Calculated properties

We ran r2SCAN on neutral Va_Ga (site 6 of 7) in As₃Ga₇P₃Sb [#8] (42-atom cell, μi = μi(pure element)) and found that its defect formation energy is 3.68 eV. When neutral Va_Ca (site 1 of 2) in Ca₄HfN₈Nb₃ [#166] (32-atom cell, μi = μi(pure element)) is calculated with HSE06 (remark: doubtful: it includes the strain energy of another functional's geometry), the defect formation energy is 2.51 eV. We ran HSE06 on neutral Va_Cu in Al₂Cu₄TiZn [#123] (32-atom cell, μi = μi(pure element)) (remark: doubtful: it includes the strain energy of another functional's geometry) and found that its defect formation energy is 0.78 eV. When neutral Va_Al (site 3 of 3) in Al₉CaSr₂ [#166] (48-atom cell, μi = μi(pure element)) is calculated with PBEsol, the defect formation energy is 1.02 eV. When neutral Va_In (12-fold site) in CaIn₅Mn [#123] (28-atom cell, μi = μi(pure element)) is calculated with r2SCAN, the defect formation energy is 0.77 eV. When a neutral In-on-Al antisite (next to 4 P) in In5Al2N2P5 [Imm2] (28-atom cell, from the pure elements) is calculated with HSE06 (remark: doubtful: it includes the strain energy of another functional's geometry), the defect formation energy is 0.95 eV. We ran optB88-vdW on neutral vanadium on the Nb site in NbTiV₄ [#216] (24-atom cell, μi = μi(pure element)) and found that its defect formation energy is 0.56 eV. We ran TM on neutral S_Pt (next to 1 S and 5 Se) in a sheet of ordered PtS₀.₅Se₁.₅ (24-atom cell, μi = μi(pure element)) (remark: doubtful: it includes the strain energy of another functional's geometry) and found that its defect formation energy is 2.10 eV. We ran mBEEF on neutral Va_Ag (site 2 of 2) in Ag₂BiCl₆Li [#146] (30-atom cell, μi = μi(pure element)) (remark: doubtful: it includes the strain energy of another functional's geometry) and found that its defect formation energy is 1.27 eV. We ran PBEsol on neutral Fᵢ in As₂Ga₄In₃P₅ [#8] (42-atom cell, μi = μi(pure element)) (remark: doubtful: it relaxed to a cell whose proportions differ from the given one's by over 8%) and found that its defect formation energy is -1.55 eV. When neutral Va_Pd (11-fold site) in As₄CaPd₆ [#187] (33-atom cell, μi = μi(pure element)) is calculated with r2SCAN+D3(BJ) (remark: doubtful: it includes the strain energy of another functional's geometry), the defect formation energy is 1.13 eV. We ran r2SCAN on neutral Va_In (site 1 of 4) in a sheet of GaIn₂Se₂Te (36-atom cell, μi = μi(pure element)) and found that its defect formation energy is 3.54 eV. We ran PBEsol on a neutral Se vacancy (site 1 of 5) in a sheet of TiSn4S5Se5 (30-atom cell, from the pure elements) (remark: doubtful: it relaxed to a cell whose proportions differ from the given one's by over 8%) and found that its defect formation energy is 1.16 eV. We ran PBEsol on a neutral Ga vacancy (site 3 of 3) in Ni4AuGa3 [P4/mmm] (32-atom cell, from the pure elements) and found that its defect formation energy is 1.67 eV. We ran HSE06+D3(BJ) on neutral S_Sn (next to 3 S and 3 Se) in ordered Sn₀.₅Ge₀.₅S₀.₅Se₁.₅ [#156] (36-atom cell, μi = μi(pure element)) (remark: doubtful: it includes the strain energy of another functional's geometry) and found that its defect formation energy is 2.84 eV. When neutral Va_S (site 1 of 3) in PtS₃SeTi [#8] (36-atom cell, μi = μi(pure element)) is calculated with PET-MAD-S 1.6 (machine-learned potential) (remark: doubtful: it includes the strain energy of another functional's geometry), the defect formation energy is 1.29 eV.